Calculated properties

compound & case & method & remark & result \\
\hline
Hf$_{2}$Si$_{2}$O$_{5}$N$_{2}$ in the amorphous state & one He atom, at one cell's bottleneck, in a ring of 2 Hf, 6 Si, 1 N and 7 O atoms, centred 1.97 Å from the nearest atom of the undisturbed glass, closest contact He to O 2.19 Å & rev-vdW-DF2 on r2SCAN+rVV10 geometries & not checked against measurements; a learned potential made the glass & percolation barrier for permeation through the glass, measured from the free gas 0.68 eV; diffusion energy barrier ΔE$_{diff}$ (top of the easiest pathway through the glass, with the lowest-energy site as zero) 0.71 eV \\
Zr$_{2}$Al$_{2}$O$_{7}$ in the amorphous state & one Ne atom, at one cell's bottleneck, in a ring of 4 Al, 2 Zr and 6 O atoms, centred 1.69 Å from the nearest atom of the undisturbed glass, closest contact Ne to O 2.23 Å & rev-vdW-DF2 on r2SCAN+rVV10 geometries & not checked against measurements; a learned potential made the glass; bonds of the glass change & percolation barrier for permeation through the glass, measured from the free gas 2.90 eV; diffusion energy barrier ΔE$_{diff}$ (top of the easiest pathway through the glass, with the lowest-energy site as zero) 1.73 eV \\
regular-density glassy SiO$_{2}$ (structure created by bond switching) & one Xe atom, at one cell's bottleneck, in a ring of 10 Si and 10 O atoms, centred 2.56 Å from the nearest atom of the undisturbed glass, closest contact Xe to O 2.92 Å & r2SCAN+rVV10 & not checked against measurements; the glass is a bond-switching model & percolation barrier for permeation through the glass, measured from the free gas 1.29 eV; diffusion energy barrier ΔE$_{diff}$ (top of the easiest pathway through the glass, with the lowest-energy site as zero) 1.56 eV; zero-point energy (ZPE) correction to the energy barrier for permeation 0.01 eV \\
amorphous GeS2 & one Kr atom, at one cell's bottleneck, in a ring of 12 Ge and 12 S atoms, centred 2.74 Å from the nearest atom of the undisturbed glass, closest contact Kr to S 3.21 Å & PBE0-D3(BJ) on r2SCAN+rVV10 geometries & not checked against measurements; a learned potential made the glass & percolation barrier for permeation through the glass, measured from the free gas 0.28 eV; diffusion energy barrier ΔE$_{diff}$ (top of the easiest pathway through the glass, with the lowest-energy site as zero) 0.61 eV \\
HfAl$_{2}$O$_{5}$ in the amorphous state & one Kr atom, at one cell's bottleneck, in a ring of 4 Al, 2 Hf and 6 O atoms, centred 1.54 Å from the nearest atom of the undisturbed glass, closest contact Kr to O 2.54 Å & r2SCAN+rVV10 & not checked against measurements; a learned potential made the glass; bonds of the glass change; a lower path may be missing & percolation barrier for permeation through the glass, measured from the free gas 5.72 eV; diffusion energy barrier ΔE$_{diff}$ (top of the easiest pathway through the glass, with the lowest-energy site as zero) 4.31 eV; zero-point energy (ZPE) correction to the energy barrier for permeation 0.03 eV \\
amorphous SiBCN with 8% H (modelled as Si28B24N54C8H10) & one Xe atom, at one cell's bottleneck, in a ring of 8 Si, 3 B and 11 N atoms, centred 1.71 Å from the nearest atom of the undisturbed glass, closest contact Xe to H 2.51 Å & r2SCAN on r2SCAN+rVV10 geometries & not checked against measurements; the glass is a bond-switching model & percolation barrier for permeation through the glass, measured from the free gas 3.76 eV \\
Ta$_{3}$N$_{5}$ in the amorphous state & one Ar atom, at one cell's bottleneck, in a ring of 5 Ta and 5 N atoms, centred 1.78 Å from the nearest atom of the undisturbed glass, closest contact Ar to N 2.44 Å & r2SCAN on r2SCAN+rVV10 geometries & not checked against measurements; a learned potential made the glass; bonds of the glass change; a lower path may be missing & percolation barrier for permeation through the glass, measured from the free gas 6.05 eV \\
GeSe$_{2}$ in the amorphous state & one He atom, at the bottleneck in one periodic cell, closest contact 2.82 Å between He of the gas and Se of the glass, opening centred 2.46 Å from the nearest atom of the undisturbed structure & r2SCAN+rVV10 & not checked against measurements; a learned potential made the glass & percolation barrier for permeation through the glass, measured from the free gas 0.24 eV; diffusion energy barrier ΔE$_{diff}$ (top of the easiest pathway through the glass, with the lowest-energy site as zero) 0.26 eV; zero-point energy (ZPE) correction to the energy barrier for permeation 0.03 eV \\
CaMgSi$_{2}$O$_{6}$ in the amorphous state & one H2 molecule, at one cell's bottleneck, in a ring of 2 Ca, 1 Mg, 4 Si and 7 O atoms, centred 1.47 Å from the nearest atom of the undisturbed glass, closest contact H to O 1.75 Å & r2SCAN on r2SCAN+rVV10 geometries & not checked against measurements; a learned potential made the glass; bonds of the glass change & percolation barrier for permeation through the glass, measured from the free gas 1.04 eV; diffusion energy barrier ΔE$_{diff}$ (top of the easiest pathway through the glass, with the lowest-energy site as zero) 1.14 eV \\
Y$_{2}$Si$_{2}$O$_{7}$ in the amorphous state & one Ne atom, at one cell's bottleneck, in a ring of 3 Y, 1 Si and 4 O atoms, centred 1.74 Å from the nearest atom of the undisturbed glass, closest contact Ne to O 2.27 Å & PBE0-D3(BJ) on r2SCAN+rVV10 geometries & not checked against measurements; a learned potential made the glass; bonds of the glass change & percolation barrier for permeation through the glass, measured from the free gas 1.61 eV; diffusion energy barrier ΔE$_{diff}$ (top of the easiest pathway through the glass, with the lowest-energy site as zero) 1.47 eV \\
MgSiO$_{3}$ in the amorphous state & one Kr atom, at one cell's bottleneck, in a ring of 3 Mg, 2 Si and 5 O atoms, centred 1.49 Å from the nearest atom of the undisturbed glass, closest contact Kr to O 2.55 Å & rev-vdW-DF2 on r2SCAN+rVV10 geometries & not checked against measurements; a learned potential made the glass; bonds of the glass change; one of the path's saddles is unconfirmed, so the barrier may be too low; a lower path may be missing & percolation barrier for permeation through the glass, measured from the free gas 4.43 eV; diffusion energy barrier ΔE$_{diff}$ (top of the easiest pathway through the glass, with the lowest-energy site as zero) 3.59 eV \\
borosilicate glass with four B to 15 Si (modelled as Si30B8O72) & one H2O molecule, at one cell's bottleneck, centred 2.09 Å from the nearest atom of the undisturbed glass, closest contact H to O 1.78 Å & r2SCAN+rVV10 & not checked against measurements; the glass is a bond-switching model; what the saddle joins is unconfirmed; the barrier is only a lower bound for its path; a lower path may be missing & percolation barrier for permeation through the glass, measured from the free gas 0.12 eV; diffusion energy barrier ΔE$_{diff}$ (top of the easiest pathway through the glass, with the lowest-energy site as zero) 0.67 eV; zero-point energy (ZPE) correction to the energy barrier for permeation 0.13 eV \\